DFT results

Within LC-ωPBE-D3(BJ)/SMD//B3LYP-D4, the breaking of the Ge-O bond in a cluster model of GeO₂, GeF₃-OGe(OH)₃, on reaction with H₃PO₄ in the aqueous phase (3 further explicit waters, etchant at 1 mol/L, an alternative to the lowest path found, associative path) (remark: this method missed its lab check; rough, as a constrained structure stands in for a saddle) is found to have a ΔG‡(25 °C, largest rise from reactants or any earlier minimum) of 50.9 kJ mol⁻¹. Within harmonic transition-state theory on optB88-vdW//rev-vdW-DF2, the reaction cyclo[C(CH3)(NCH3)N(CH3)Si]* → SiN(C(CH3)(NCH3))(CH3)* on Ru(10-11) (remark: the same calculation in rev-vdW-DF2 missed its lab check on barriers; DFT didn't follow the whole path) is found to have a log10(k_−1/s⁻¹), reverse step, T = 300 °C of 5.0. Within r²SCAN, a Zn atom (bonded to 4 O; 3.34 Å from the defect) at an O vacancy holding one H (charge -1; as H on metal; the missing O was bonded to 1 In, 1 Ga and 1 Zn; nearest metals Zn at 1.8 Å, In at 2.4 Å, Ga at 2.8 Å, In at 2.9 Å and Zn at 3.0 Å) in low-density amorphous structure of InGaZnO₄ at 5.53 grams per cubic centimetre (remark: not checked against measurements; a learned potential made the glass; metals trap two of the electrons, and in HSE06 such forms are almost never as stable as charge +1; includes a lasting rearrangement of the glass; without the cell's charged background, about 0.2 eV higher per unit of positive charge; with the core hole its sign may differ) is found to have an initial-state zinc 1s core-electron binding energy minus its mean value in the film without defects of 0.12 eV and a ΔEB(Zn 1s, initial state) with respect to the same site in the defect-free cell of 0.04 eV. Within ωB97X-D3(BJ), gaseous ZrCpF2 (name: (cyclopentadienyl)difluorozirconium) is found to have a minimum Zr–C distance between central atom and ligand of 2.460 Å, a longest Zr(center)–C(ligand) distance of 2.507 Å, a distance between the central Zr atom and a coordinating F atom of 1.936 Å, a Cp(centroid)–Zr–F of 121 deg and a F–Zr–F angle of 117 deg. Within HSE06, a La substitutional on Al (LaAl) in α-aluminum oxide (charge +1, spin 1/2, about C1 symmetry, nucleus: O with 4 Al at 1.88 to 2.22 Å and 1 O at 2.08 Å, with the most spin) is found to have a ¹⁷O HFC principal value Aii (lowest in magnitude) of 22.9 MHz, a ¹⁷O A-tensor eigenvalue of intermediate magnitude of 23.1 MHz, a ¹⁷O A-tensor eigenvalue of largest magnitude of -227 MHz and a core spin-polarisation contribution to A_iso(¹⁷O) of 70.3 MHz. Mo(CO)6 adsorbed on a full inhibitor layer of butyl(dimethylamino)dimethylsilane (bound by SiMe2(nBu)(NMe2) + H* → SiC6H15* + C2H7N; 2.1 per nm²), less one molecule per cell, on amorphous SiO2 with 4.1 OH per nm² (1.45 nm² cell, gas at 10 Pa) was studied in transition-state theory on HSE06-D3(BJ)//r²SCAN+rVV10 (remark: not checked against measurements; one patch of a glass that a learned potential made; the slab has a lower form; with estimated vibrations), where its log10(θ) at adsorption-desorption equilibrium for the intact molecule, 250 °C, reactions ignored equals -7.2. Within BEEF-vdW on rescaled rev-vdW-DF2 geometries, Hf substituting for one Pd atom at a depth of 4.5 Å in Pd(111) (remark: the same calculation in rev-vdW-DF2 missed its lab check on pure metals) is found to have a substitution energy of Hf for Pd relative to bulk Hf and bulk Pd of -4.08 eV. an Ru atom inserted into amorphous SiBCN containing 8% H (charge -1, Fermi level at mid-gap, mean over cells' lowest sites) was studied in r²SCAN+rVV10 on r²SCAN geometries (remark: not checked against measurements; the glass is a bond-switching model; the guest binds to a flaw of the glass in some cells; the glass settled further in some cells), where its solution energy relative to bulk Ru equals 1.52 eV and its formation energy with μ_Ru set to the energy of an isolated Ru atom equals -5.15 eV. Within HSE06 on r²SCAN geometries, a Zn atom (bonded to 4 O and 1 H; to 5 O without the defect; 1.85 Å from the defect) at an O vacancy holding one H (charge -1; as H on metal; the missing O was bonded to 1 Ga and 3 Zn; nearest metals Ga at 1.6 Å, Zn at 1.6 Å, Ga at 2.0 Å, Ga at 3.2 Å and Ga at 3.3 Å) in amorphous oxide with a metal composition of In:Ga:Zn = 1:3:2 (remark: such values missed their lab check; a learned potential made the glass; it may ionize in a larger cell; metals trap two of the electrons, and in HSE06 such forms are almost never as stable as charge +1) is found to have a ⁶⁷Zn quadrupole coupling constant (C_Q) of -27.9 MHz. An In atom (with a share of the trapped electrons; neighbours O at 2.12, 2.17, 2.23 and 2.30 Å; nearest metal In at 3.02 Å; 2.59 Å from the defect) at interstitial H (charge -1; as a hydroxyl; nearest metals In at 2.6 Å, In at 2.7 Å, In at 2.7 Å, In at 2.8 Å and In at 2.9 Å) in amorphous In₂O₃ was studied in LAK on r²SCAN geometries (remark: such values missed their lab check, which had only other elements; a learned potential made the glass; it may ionize in a larger cell; metals trap two of the electrons, and in HSE06 such forms are almost never as stable as charge +1), where its indium-115 quadrupolar coupling C_Q equals -215 MHz and its asymmetry parameter η of the electric field gradient tensor equals 0.57. a 6-atom W cluster on TiN(111) terminated by a complete NH layer at the positions of the next N layer (lowest form found, unreacted with the surface) was studied in RPBE (remark: the same calculation in r2SCAN+rVV10 missed its lab check; a larger cell may hold a lower, longer shape; rests on an intact structure that is metastable against reacting with the surface; an idealized termination), where its average adatom–adatom binding energy per atom of the cluster, isolated-adatom reference (positive = attractive) equals 1.22 eV, its adatom detachment energy (one atom, final state an isolated adatom) equals 2.13 eV, its energy per atom above the bulk-metal reference equals 2.70 eV, its per-atom atomisation energy of the adsorbed cluster into gas-phase atoms, leaving the clean slab equals 4.96 eV, its energy cost of dividing into two surface-bound clusters with 4 and 2 atoms equals 2.03 eV and its energy cost of dividing into two surface-bound clusters with 3 and 3 atoms equals 3.04 eV. the gas-phase dissociation TaEtCl2 → TaEtCl + Cl was studied in ωB97M-V//ωB97X-D3(BJ) (remark: not checked against measurements; a ground state's spin is unsure), where its bond dissociation energy at 0 K equals 4.66 eV. Within harmonic transition-state theory on optB88-vdW//rev-vdW-DF2, CHOH(ads) → HCO(ads) + H(ads) on the Ir(111) surface (remark: the same calculation in rev-vdW-DF2 missed its lab check on barriers) is found to have a log10 of the forward rate coefficient in s⁻¹ at 200 °C of 10.1, a log10 of the forward rate coefficient in s⁻¹ at 300 °C of 10.6, a log10 of the forward rate coefficient in s⁻¹ at 400 °C of 10.9 and a base-10 logarithm of the per-site reverse rate constant in s⁻¹ at 300 °C and unit coverages of 7.5. gaseous Ti(MeCp)I3 (name: triiodo(methylcyclopentadienyl)titanium) was studied in r²SCAN-D4//ωB97X-D3(BJ) (remark: not checked against measurements), where its first vertical ionization energy equals 8.06 eV, its IE_ad (rearranged cation structure) equals 8.22 eV and its adiabatic electron affinity equals 2.32 eV. Within r²SCAN, H diffusion in bulk Rh (remark: this method missed its lab check) is found to have a migration barrier of the interstitial H of 0.38 eV. Within HSE06 on r²SCAN+rVV10 geometries, a free-standing (010) slab of polar orthorhombic (Pca21) HfO₂ with 5 cation layers (polar axis c, bare) (remark: not checked against measurements) is found to have a parent-crystal ΔE vs. bulk monoclinic (P21/c) of 72.4 meV per cation.